Ni(111)/ZrSi(210) interface; r²SCAN+rVV10; interfacial separation: 1.68 Å
Pd(001)/YTaO4(010) interface; r²SCAN+rVV10; interfacial separation: 1.98 Å
Pd(111)/β-silicon nitride-type Si3N4(10−10) interface; r²SCAN+rVV10; interfacial separation: 1.86 Å
Cu(001)/corundum-type Al2O3(0001) interface; r²SCAN+rVV10; interfacial separation: 1.99 Å
Sn(100)/GaN(11−20) interface; r²SCAN+rVV10; interfacial separation: 2.34 Å
Au(111)/β-silicon nitride-type Si3N4(10−10) interface; r²SCAN+rVV10; interfacial separation: 2.09 Å
Na(110) on HfO2(100) (polar orthorhombic hafnia structure); r²SCAN+rVV10; interfacial separation: 1.47 Å
Pt3Sn(111)/Ta2O5(110) interface; r²SCAN+rVV10; interfacial separation: 2.19 Å
CoAl(110) on Sc2O3(110) (bixbyite structure); r²SCAN+rVV10; interfacial separation: 1.25 Å
Pd(111) on SrHfO3(001) (orthorhombic perovskite structure); r²SCAN+rVV10; interfacial separation: 1.75 Å
CuZn(110) on ThO2(111) (fluorite structure); r²SCAN+rVV10; interfacial separation: 2.38 Å
CuZn(110)/NaTaO3(010) interface; r²SCAN+rVV10; interfacial separation: 2.42 Å
RuAl(110) on AlN(11−20) (wurtzite structure); r²SCAN+rVV10; interfacial separation: 1.98 Å
Ga(010)/rutile-type TiO2(100) interface; r²SCAN+rVV10; interfacial separation: 1.54 Å
Zn(0001)/MgTiO3(10−14) interface; r²SCAN+rVV10; interfacial separation: 2.10 Å
Bi(0001) on WO3(−101) (monoclinic tungsten trioxide structure); r²SCAN+rVV10; interfacial separation: 1.74 Å
Rh(111)/LaInO3(100) interface; r²SCAN+rVV10; interfacial separation: 1.64 Å
In(101)/α-cristobalite-type SiO2(001) interface; r²SCAN+rVV10; interfacial separation: 1.15 Å
Cu(111)/rutile-type TiO2(101) interface; r²SCAN+rVV10; interfacial separation: 1.90 Å
Ir(001) on Ti-ended CaTiO3(010) (orthorhombic perovskite structure); r²SCAN+rVV10; interfacial separation: 1.87 Å
Os(0001) on TiO2(001) (brookite structure); r²SCAN+rVV10; interfacial separation: 2.08 Å
Ni(001)/WO3(001) interface; r²SCAN+rVV10; interfacial separation: 1.46 Å
Ir(001)/SnO2(100) interface; r²SCAN+rVV10; interfacial separation: 1.58 Å
Al(111) on TiN(001) (rock salt structure); r²SCAN+rVV10; interfacial separation: 2.43 Å